4H-silicon carbide (space group P6₃mc, #186), beryllium on the silicon site neighboring beryllium on the silicon site, 4H polytype, charge -1, spin 1/2, on the hexagonal site of Si and the hexagonal site of Si, about C1 symmetry, nucleus: Be with 3 C at 1.73 to 1.89 Å, part of the defect, 2.17 Å from the atom with the most spin
functional: PBEsol on HSE06 geometries
isotropic ⁹Be hyperfine coupling a: 0.96 MHz
axial ⁹Be hyperfine coupling b (A∥ = a + 2b): -1.10 MHz
quadrupole coupling eQVzz/h of ⁹Be: 1.11 MHz
net spin on the atom (in its Voronoi cell): 0.049 electrons

beta-gallium(III) oxide, beryllium on the gallium site neighboring germanium on the gallium site, charge +1, spin 1/2, on the Ga site with 4 O at a mean 1.84 Å and the Ga site with 4 O at a mean 1.84 Å, about C1 symmetry, nucleus: Be with 4 O at 1.60 to 1.90 Å, part of the defect, 1.9 Å from the atom with the most spin
functional: r²SCAN on HSE06 geometries
isotropic ⁹Be hyperfine coupling a: 2.95 MHz
axial ⁹Be hyperfine coupling b (A∥ = a + 2b): -1.00 MHz
quadrupole coupling eQVzz/h of ⁹Be: 1.01 MHz
net spin on the atom (in its Voronoi cell): -0.008 electrons

AlN (aluminum nitride), beryllium on the aluminum site neighboring titanium on the aluminum site, charge -1, spin 1/2, about Cs symmetry, nucleus: Be with 4 N at 1.81 to 1.88 Å, part of the defect, 2.86 Å from the atom with the most spin
functional: r²SCAN on HSE06 geometries
isotropic ⁹Be hyperfine coupling a: 0.27 MHz
axial ⁹Be hyperfine coupling b (A∥ = a + 2b): -0.42 MHz
quadrupole coupling eQVzz/h of ⁹Be: -0.26 MHz
net spin on the atom (in its Voronoi cell): 0.002 electrons

C (carbon) (space group Fd3̄m, #227), beryllium at a substitutional site, charge 0, spin 1, about Cs symmetry, nucleus: Be with 4 C at 1.61 to 1.74 Å, part of the defect, 1.74 Å from the atom with the most spin
functional: HSE06
isotropic ⁹Be hyperfine coupling a: 3.36 MHz
axial ⁹Be hyperfine coupling b (A∥ = a + 2b): 1.93 MHz
quadrupole coupling eQVzz/h of ⁹Be: -1.84 MHz
field-gradient asymmetry η: 0.28
net spin on the atom (in its Voronoi cell): 0.232 electrons
net s spin on the atom (in its PAW sphere): -0.001 electrons